r2SCAN on r2SCAN+rVV10 geometries gives a C atom (in C7H12HfN; bonded to 3 H and N; C-N 1.46 Å) of the adsorbed product of the step O-Hf(C5H5)(NMe2)2* + H2 → O-HfH(C5H5)(NMe2)* + HNMe2 (earlier: HfCp(NMe2)3 binds at O-H and loses NMe2 as HNMe2) on α-cristobalite SiO2 (101) with silanol number α_OH = 4.9 nm⁻² (single silanols) (areal coverage of 0.61 per square nanometer) (remark: the product may have lower forms) a Bader charge of C (ground state) of 0.28 e, a Bader charge of C (with the core hole, counting its charge) of -0.79 e and an adsorbate's gain of Bader electrons with the core hole (which overstates the charge transfer) of 0.11.